Computed values

crystal, space group, system, functional, remark, result
"Te-doped Si3Ge (P-4m2, 3.12% of Ge sites substituted, 3.8×10²⁰ cm⁻³)", -, "long-range-ordered alloy, regularly spaced neutral dopants, constrained to the pristine r2SCAN cell, no SO coupling", HSE06 on r2SCAN geometries, this method missed its lab check, "calculated carrier-induced bandgap shift at matched electron density (undoped host, uniform neutralising background) -0.044 eV"
"slab model of the orthorhombic Pca21 ZrO2 (001) surface (free-standing, 2 cation layers)", -, "P ∥ c, 2 H2O(ads) per face, 27 Å² cell", r2SCAN+rVV10, not checked against measurements; it may have no barrier to the lower form; only metastable, interlayer spacing between cation layers 1 and 2 (numbered from the positively polarized surface) 2.601 Å
gas-phase ligand exchange Sc(acac)3 + AlH3 → ScH(acac)2 + AlH2(acac), -, acac: acetylacetonate, PBE0-D3(BJ) on a saddle from the learned potential OrbMol-v2, not checked against measurements; DFT didn't confirm this saddle, singlet transition-state energy without ZPE relative to the free reactants -29.6 kJ/mol
ordered Mg0.25Zn0.75Se, No. 215, "F interstitial, ordered phase of the alloy", DFT-r2SCAN, -, "d_min(F–Mg), q = +1 1.93 Å"
"Si-O bond rupture in the Si(CH2CH2CF3)(OH)2-OSiH3 model cluster by water in aqueous solution, representing a low-k film or a silane monolayer", -, "model with 3 extra explicit waters, reacting associatively in pure water", PBE0-D3(BJ)/SMD//B3LYP-D4, this method missed its lab check, "G(reactant complex) − G(separated reactants) at 25 °C 7.0 kJ/mol; ΔG(INT) vs. separated reactants (adduct, 25 °C) 99.4 kJ/mol; G_rel of the product complex (25 °C, reference: infinitely separated reactants) 22.2 kJ/mol"
Hf at the coincidence interface of Ru(0001) with β-Si3N4(0001), -, "area per solute 1.58 nm², supercell with 25:3 surface cells, rotation angle 30°, in-plane strains in Si3N4 of 2.6% and 2.6%", DFT-r2SCAN, "this method missed its lab check; an idealized interface, with no sites tried inside the Si3N4; the fracture surfaces are metastable", "Rice-Wang change in work of separation per solute atom, solute on the Ru fracture surface (negative if embrittling) 0.62 eV; change in work of separation per area for cleavage that leaves the solute on ruthenium 0.06 J/m²"
InAl3P4, P-43m, "interstitial Cl, an ordered alloy", DFT-HSE06, a lower state may be missing; the guest may have taken a host atom's site; a charge may not be stable; a further charge may be stable; this method missed its lab check, highest stable defect charge state 3 e
amorphous In-Ga-O with In:Ga = 3:1, -, "Ga atom (neighbours O at 1.89, 1.89, 1.92 and 2.00 Å; H at 1.81 Å; nearest metal In at 3.11 Å; 1.81 Å from the defect) at an O vacancy holding one H (charge +1; as H on metal; the missing O was bonded to 3 In and 1 Ga; nearest metals Ga at 2.0 Å, In at 2.1 Å, In at 2.2 Å, In at 2.4 Å and In at 3.6 Å)", HSE06 ΔSCF on r2SCAN geometries, "not checked against measurements; a learned potential made the glass; without the cell's charged background, about 0.2 eV higher per unit of positive charge", gallium 2p core-level binding energy minus its mean value in the film without defects 0.27 eV
amorphous Si40O70 cell representing SiOₓ at x = 1.75, -, "reaction Si-Si + HBr → Si-Br + H-Si of one molecule with one Si-Si bond, representative site, bond length 2.35 Å, first shell of attacked Si: 3 O + 1 Si, first shell of leaving Si: 3 O + 1 Si at 106°, 109°, 117° to the bond", r2SCAN on r2SCAN+rVV10 geometries, the same calculation in r2SCAN+rVV10 missed its lab check on reaction energies; the glass is a bond-switching model; other bonds change too, ΔEr with respect to the isolated gas molecule and the empty glass host (exothermic if < 0) 1.22 eV
amorphous 3:2:1 indium-gallium-zinc oxide, -, "Ga atom (bonded to 4 O; 3.96 Å from the defect) at an O vacancy holding one H (charge +1; as H on metal; the missing O was bonded to 1 In, 1 Ga and 2 Zn; nearest metals In at 2.0 Å, Zn at 2.1 Å, Zn at 2.3 Å, Ga at 2.5 Å and In at 3.6 Å)", DFT-r2SCAN, such values missed their lab check; a learned potential made the glass; includes a lasting rearrangement of the glass, ⁷¹Ga quadrupolar coupling constant C_Q -15.3 MHz; asymmetry parameter of the nuclear quadrupole interaction 0.76
wurtzite ZnO, -, "Si–Cu complex (Si(Zn)–Cu(Zn)), most favourable atomic arrangement for each defect charge", DFT-HSE06, a doubtful electronic state; not checked against measurements, "algebraically smallest eigenvalue of Pij, the elastic dipole tensor, in the +2 charge state with EF at the valence-band edge (positive if the crystal expands) -2.1 eV; elastic dipole tensor, middle principal component, q = +2, EF at VBM, positive if the defect expands the lattice 2.5 eV; largest elastic dipole eigenvalue at charge +2, Fermi energy at the valence-band maximum (positive if the lattice expands) 4.1 eV"
the reaction AlH(CH3)2* → Al(CH3)2* + H* on Al-terminated Al3Ti(110) precovered with 3.6 N(CH3)2 per nm², -, 1.4 nm² cell, rev-vdW-DF2, "this method missed its lab check on clean surfaces' barriers; the layer rearranges into a higher form than its reference, and a lower one may exist; only an estimate, as no saddle converged; it binds differently on the clean surface", ΔETS relative to the clean surface (gas-phase reference for both) -0.04 eV
wurtzite GaN, No. 186, "vacancy–Sc complex (V(N)–Sc(Ga)), most favourable atomic arrangement for each defect charge", DFT-r2SCAN, not checked against measurements, "algebraically smallest eigenvalue of Pij, the elastic dipole tensor, in the +1 charge state with EF at the valence-band edge (positive if the crystal expands) -1.2 eV; elastic dipole tensor, middle principal component, q = +1, EF at VBM, positive if the defect expands the lattice 4.1 eV; largest elastic dipole eigenvalue at charge +1, Fermi energy at the valence-band maximum (positive if the lattice expands) 8.1 eV"
outward migration of fluorine at Cu(111), -, "subsurface (up to 2.15 Å deep) → surface, most stable site of each, for the weakest-bound F at 5.9 atoms/nm² (3/cell), others still adsorbed", r2SCAN+rVV10 + harmonic transition-state theory on rescaled rev-vdW-DF2 geometries and vibrations, "not checked against measurements; a host atom moved far off its site; metastable, as a structure with another adatom moved lies lower; a lower route may have been missed; rough, as the saddle is mainly a motion of other atoms; the saddle leads to a state with another adatom moved", common logarithm of the first-order rate constant (s⁻¹) at 200 °C 11.7; common logarithm of the first-order rate constant (s⁻¹) at 300 °C 11.9; common logarithm of the first-order rate constant (s⁻¹) at 400 °C 12.0
amorphous In-Ga-O with In:Ga = 1:2, -, "Ga atom (bonded to 4 O; 3.18 Å from the defect) at an O vacancy (charge 0; the missing O was bonded to 1 In and 2 Ga; nearest metals In at 1.6 Å, Ga at 1.7 Å, Ga at 2.4 Å, Ga at 3.2 Å and Ga at 3.7 Å)", DFT-r2SCAN, not checked against measurements; a learned potential made the glass; with the core hole its sign may differ, "Ga 1s binding energy shift in the initial-state approximation, relative to the Ga mean in the pristine film -0.03 eV; ΔEB(Ga 1s, initial state) with respect to the same site in the defect-free cell -0.23 eV"
zincblende Si0.5Ge0.5, -, "vacancy–P complex (V(Si)–P(Ge)), an ordered alloy, charge -1, C3v symmetry, local vibrational mode: the only one, 2-fold degenerate", DFT-r2SCAN, the ground state's spin is unsure; another spin is lower in r2SCAN, "proportion of the vibrational mode's kinetic energy localised on the phosphorus of the defect 0.38; mode KE fraction on one Si (2.30 Å from defect P) 0.18; squared amplitude of the normalised mass-weighted eigenvector on a Si atom 2.31 Å from the defect P, larger of 2 such values 0.18; lower of the kinetic energy distribution (KED) fractions for the 2 silicon atoms 2.31 Å from the defect's phosphorus 0.18"